Computed values

solid Zr2(C7H17N2O)2(OEt)6 (C7H17N2O has SMILES CN(C)CC([O-])CN(C)C), molecular lattice, sp. gr. P$\bar{1}$, primitive-cell Z = 2, hypothetical packing borrowed from the Ti congener, ordered version of a disordered structure by rev-vdW-DF2 => mean distance between bonded zirconium and oxygen atoms 2.071 Å, mean distance between bonded zirconium and nitrogen atoms 2.554 Å, mean Zr–Zr distance across the bridging ligands 3.573 Å, closest approach of oxygen and hydrogen atoms in different molecules 2.35 Å, closest approach of carbon and hydrogen atoms in different molecules 2.67 Å, shortest intermolecular hydrogen–hydrogen contact distance 2.20 Å